Computed values

r2SCAN+D3(BJ) predicts that a nanosheet of monoclinic HfS8SnZr2 [Cm] (2 layers) (remark: doubtful: differences from other cells or methods may come from unequal k-meshes, smearings or other settings) has a harmonic mean of the directional hole effective masses of 0.379 m_e.